Simulation summary

CoRh2O4 (space group Fd-3m) | GGA-PBEsol | volume: 10.7 Å³/atom
rhombohedral CuZnNI (space group R3m, #160) | LDA (remark: doubtful: it includes the strain energy of another functional's geometry) | formation energy: 0.25 eV/atom
orthorhombic NbP2O6 (space group Pbca, #61) | GGA-PBEsol | calculated band gap: 0.00 eV
K2Au4CdS4 (space group Ibam), +1.5% biaxial strain in the (010) plane | GGA-PBE | hole mass (harmonic mean over directions): 1.583 m_e
B2 AuLi | optB86b-vdW | volume: 14.8 Å³/atom
AgInSb2 (space group P-6m2) | MACE-MPA-0 (machine-learned potential) | elastic constant C44: 12.95 GPa | Poisson's ratio (Hill average): 0.422 | longitudinal speed of sound in a polycrystal: 2.971 km/s | transverse speed of sound in a polycrystal: 1.091 km/s | elastic Debye temperature: 122.6 K
Bi3Sb3Se2STe6, 2D sheet, in-plane uniaxial ε = +1.5%, ⊥ shortest lattice translation | GGA-PBE | energy relative to the unstrained cell: 0.983 meV/atom | uniaxial stress, positive in tension: 0.723 N/m
trigonal ordered In0.5Al0.5N (space group P3m1, #156), +1% equibiaxial strain in (0001), other strain components zero | HSE06@PBE | calculated smallest direct gap: 2.012 eV [experimental value: In0.5Al0.5N (alloy, wurtzite, P63mc): optical gap 2.56 eV (film, sputtered on sapphire, degenerate n-type 10^20-10^21 cm-3, Burstein-Moss shifted)]
orthorhombic TaSiCSn (space group Pmm2, #25), -2.4% (001) biaxial strain | GGA-PBEsol | lattice constant a: 2.897 Å | lattice constant b: 2.973 Å | lattice constant c: 7.394 Å | density: 8.860 g/cm³ | mean distance to the nearest neighbour: 2.122 Å | shortest distance from Sn to its first shell of neighbours: 2.158 Å
monoclinic Ti2NbCo4Al5 (space group Pm, #6) | GGA-PBEsol | lattice constant a: 5.383 Å | lattice constant b: 3.676 Å | lattice constant c: 8.542 Å | density: 5.781 g/cm³ | mean distance to the nearest neighbour: 2.535 Å | β of the conventional cell: 108.1 °
ZnPbCl6, 2D sheet | GGA-PBEsol (remark: without LO-TO splitting) | highest zone-center phonon: 277 cm-1
trigonal AlAgCu2 (space group P-3m1, #164), keeping the NiAgCu2 lattice | GGA-PBEsol | calculated band gap: 0.00 eV